Task: estimate the rVV10 result for C20H14N2 (P-1) (at 1 GPa).
Answer: direction-averaged hole mass m$_{h}$ (harmonic mean) 2.667 m_0

Task: estimate the BEEF-vdW result for BiPOS$_{2}$ (P4/nmm, no. 129) (remark: doubtful: the gap is so narrow that the bands may be inverted).
Answer: direction-averaged hole mass m$_{h}$ (harmonic mean) 0.071 m_0

Q: What does PBEsol give for CdZrSi$_{2}$O$_{7}$ (C2, no. 5) (uniaxial strain ∥ [100]: -3%)?
A: The direction-averaged hole mass m$_{h}$ (harmonic mean) is 2.172 m_0, the strain energy is 6.324 meV per atom and the uniaxial stress (+ tensile, − compressive) is -5.329 GPa.

Task: estimate the LDA result for CsNaTlPO$_{4}$ (I$\bar{4}$, no. 82) (remark: doubtful).
Answer: direction-averaged hole mass m$_{h}$ (harmonic mean) 5.147 m_0

Q: What does vdW-DF give for SnC2N2Se2 (P-1)?
A: The direction-averaged hole mass m$_{h}$ (harmonic mean) is 0.693 m_0.

Task: estimate the PBEsol result for GaBN2 (P-4m2).
Answer: direction-averaged hole mass m$_{h}$ (harmonic mean) 0.540 m_0, Voigt–Reuss–Hill shear modulus 178.2 GPa, isotropic Young's modulus in the Voigt–Reuss–Hill (VRH) scheme 436.5 GPa, elastic constant C$_{11}$ 528.2 GPa and elastic constant C$_{12}$ 61.10 GPa

Q: What does PBEsol give for Na$_{2}$BaSrB$_{2}$O$_{6}$ (Cm, no. 8) ((100) biaxial strain, ε = -1%) (remark: doubtful)?
A: The direction-averaged hole mass m$_{h}$ (harmonic mean) is 2.143 m_0.

Task: estimate the N12 result for LiNbPtZn (F$\bar{4}$3m, no. 216).
Answer: direction-averaged hole mass m$_{h}$ (harmonic mean) 0.251 m_0, Voigt–Reuss–Hill shear modulus 78.79 GPa, isotropic Young's modulus in the Voigt–Reuss–Hill (VRH) scheme 202.5 GPa, elastic constant C$_{11}$ 210.1 GPa and elastic constant C$_{12}$ 130.8 GPa

Q: What does GLLB-SC give for CaSnO3 (R-3) (-4.5% biaxial strain in the (0001) plane)?
A: The direction-averaged hole mass m$_{h}$ (harmonic mean) is 3.180 m_0.

Task: estimate the GAM result for Li2CdGeTe4 (I-42m).
Answer: direction-averaged hole mass m$_{h}$ (harmonic mean) 0.358 m_0

Task: estimate the rVV10 result for C7H6ClN3O4S2 (P1) (+0.5% biaxial strain in the (001) plane) (remark: doubtful).
Answer: direction-averaged hole mass m$_{h}$ (harmonic mean) 5.223 m_0

Q: What does r2SCAN+D3(BJ) give for InGaS$_{2}$ (P3m1, no. 156)?
A: The direction-averaged hole mass m$_{h}$ (harmonic mean) is 0.403 m_0, the Voigt–Reuss–Hill shear modulus is 18.85 GPa, the isotropic Young's modulus in the Voigt–Reuss–Hill (VRH) scheme is 47.50 GPa, the elastic constant C$_{11}$ is 96.63 GPa and the elastic constant C$_{12}$ is 31.83 GPa.